Formula, System, Functional, Remark, W 4f7/2 XPS peak position on a Fermi-referenced binding-energy scale calibrated with one measured line [eV], E_B(W 4f7/2) − E_B(substrate W 4f7/2) [eV]
bare W(110), "surface W atom (bonded to 10 W, and to 2 C and Ru of the adsorbate; 0.1 Å above the adsorbate-free surface's top heavy atom) beside intact adsorbed RuCp2, coverage 0.88 per nm²", PBEsol ΔSCF on r²SCAN+rVV10 geometries, "its lab check passed, but had no case like this; partly dissociated, with a bond stretched by over 18%", 31.34, -0.05